Calculated properties

scalar-relativistic r²SCAN run on an isolated pair of neutral H and Y atoms, lowest electronic state found, spin-unrestricted finished: number of unpaired electrons (nα − nβ) at r = 0.25 Å = 4, number of unpaired electrons (nα − nβ) at r = 0.3 Å = 4, number of unpaired electrons (nα − nβ) at r = 0.45 Å = 2, number of unpaired electrons (nα − nβ) at r = 0.5 Å = 2, number of unpaired electrons (nα − nβ) at r = 0.6 Å = 0.00, number of unpaired electrons (nα − nβ) at r = 0.7 Å = 0.00